{"formula": "YAgAl₄Ge₂", "sg": "R-3m, No. 166", "xc": "r2SCAN meta-GGA", "average DOS within approximately ±0.4 eV of the Fermi level [states/eV per atom]": 0.206}
{"formula": "TiAl3-type TaPd₃", "case": "tin atom occupying a tantalum lattice site (SnTa), x_Sn = 20%", "xc": "HISS", "average DOS within approximately ±0.4 eV of the Fermi level [states/eV per atom]": 0.292}
{"formula": "Y₅Sn₃", "sg": "P6₃/mcm, No. 193", "case": "lanthanum atom occupying an yttrium lattice site (LaY) (15-fold site), sublattice concentration 1/20", "xc": "HSEsol", "average DOS within approximately ±0.4 eV of the Fermi level [states/eV per atom]": 0.480}
{"formula": "ZrMn4In", "sg": "F-43m", "case": "Nb substituting for Zr, 1 in 4", "xc": "r2SCAN meta-GGA", "average DOS within approximately ±0.4 eV of the Fermi level [states/eV per atom]": 0.577, "spin polarisation of the electronic states near the Fermi level [%]": -1.34, "total spin magnetic moment of the cell [μ_B]": 52.99, "maximum local spin moment [μ_B]": 3.747}